## alpha-cristobalite SiO2(101) with a surface Cl concentration of 4.9 atoms nm⁻², reaction MoOCl4 → MoOCl3* + Cl* (opening one of the surface's Si-O bonds), 1.63 nm² surface unit cell, gas-phase pressure of 10 Pa
transition-state theory on rev-vdW-DF2//r2SCAN+rVV10 results
remark: this method missed its lab check on sticking probabilities; a lower path may exist; with estimated vibrations
log10 of the rate constant of the reaction from the adsorbed state in s⁻¹ (250 °C): -21.5

## amorphous HfO2 surface bearing 6.7 OH groups per nm², reaction O-H* + GaCl3 → O-GaCl2* + HCl at a full inhibitor layer of aniline (bound by aniline + OH* → C6H6N* + H2O; 4.2 per nm²), 1.19 nm² surface unit cell, gas-phase pressure of 10 Pa
transition-state theory on optB88-vdW//r2SCAN+rVV10 results
remark: not checked against measurements; one patch of a glass that a learned potential made; with estimated vibrations
log10 of the rate constant of the reaction from the adsorbed state in s⁻¹ (250 °C): -1.8

## bare Ru(0001), reaction HfCp(NMe2)3 → C11H22HfN3* + H* (by C-H scission; HfCp(NMe2)3 = (cyclopentadienyl)tris(dimethylamido)hafnium) at a full inhibitor layer of butyltrihydroxysilane (bound by Si(nBu)(OH)3 → SiC4H11O3* + ½ H2; 5.1 per nm²), less one molecule per cell,, 1.57 nm² cell, gas at 10 Pa
transition-state theory on rev-vdW-DF2//r2SCAN+rVV10 results
remark: not checked against measurements; a higher saddle may lie on the way; an unconfirmed saddle; the reference layer relaxed to a lower form; with estimated vibrations
log10 of the rate constant of the reaction from the adsorbed state in s⁻¹ (250 °C): -18.7

## bare TiN(100), reaction [C5H7O2]* + RuCpEt(CO)2 → [C5H7O2]Ru(C5H5)Et(CO)* + CO (RuCpEt(CO)2 = dicarbonyl(cyclopentadienyl)(ethyl)ruthenium) at a full inhibitor layer of acetylacetone (enol) (bound by Hacac → C5H7O2* + ½ H2; 3.4 per nm²), less one molecule per cell,, 1.78 nm² cell, gas at 10 Pa
transition-state theory on optB88-vdW//r2SCAN+rVV10 results
remark: not checked against measurements; from a constrained structure, not a true saddle; its electronic state is in doubt; other bonds change too; with estimated vibrations
log10 of the rate constant of the reaction from the adsorbed state in s⁻¹ (250 °C): -17.6

## bare (110) face of tungsten, reaction Si(OH)(OtBu)3 → Si(OH)(OtBu)2* + OtBu* (Si(OH)(OtBu)3 = tris(tert-butoxy)(hydroxy)silane) at a full inhibitor layer of butanethiol (bound by BuSH → C4H9S* + ½ H2; 6.1 per nm²), 1.48 nm² surface unit cell, gas-phase pressure of 10 Pa
transition-state theory on optB88-vdW//r2SCAN+rVV10 results
remark: not checked against measurements; a surface atom is drawn up, over an unknown barrier; from a constrained structure, not a true saddle; with estimated vibrations
log10 of the rate constant of the reaction from the adsorbed state in s⁻¹ (250 °C): -112.7

## bare Cu(111), reaction Hf(NMe2)4 → Hf(NMe2)3* + NMe2* (Hf(NMe2)4 = tetrakis(dimethylamido)hafnium) at a full inhibitor layer of butyltrihydroxysilane (bound by Si(nBu)(OH)3 → SiC4H11O3* + ½ H2; 5.4 per nm²), 1.48 nm² cell, gas at 10 Pa
transition-state theory on optB88-vdW//r2SCAN+rVV10 results
remark: not checked against measurements; a surface atom is drawn up, over an unknown barrier; from a constrained structure, not a true saddle; its electronic state is in doubt; the reference layer relaxed to a lower form; with estimated vibrations
log10 of the rate constant of the reaction from the adsorbed state in s⁻¹ (250 °C): -24.3